Calculated properties

hcp Ru (202̄1)[12̄10] symmetrical tilt grain boundary containing Mn, on Ru sites, solute coverage 4.18 atoms/nm²; DFT-r2SCAN; minimum Mn-Ru distance: 2.67 Å; d_min(Mn-Mn): 2.70 Å; Bader charge of the Mn solute: 0.67 e; Δδn (normal expansion, relative to clean GB): 0.03 Å; moment on the Mn solute atom: 3.66 μ_B